Q: What does r2SCAN+rVV10 shifted to the HSE06 gap give for Sr$_{4}$AsI$_{5}$ (C2/m)?
A: The 589 nm index of refraction with vibration direction nearly normal to (001) is 2.15, the RI at 589 nm (vibration direction 3° from a) is 2.17 and the real part of the refractive index for E ∥ b at 589 nm is 2.19.